First-principles data

DFT-LDA predicts that SrGeP [P4/nmm] has a theoretical band gap of 0.00 eV.
HSE predicts that Al5P2As3 [C2] has a theoretical band gap of 2.13 eV.
HSE12s predicts that SnHg₂GeAs₄ [I4̄2m] has a theoretical band gap of 0.00 eV.
optB86b-vdW predicts that Ti6SeO5 [P-62m] (+2% biaxial strain in the (10-10) plane, other dimensions held) has a theoretical band gap of 0.00 eV.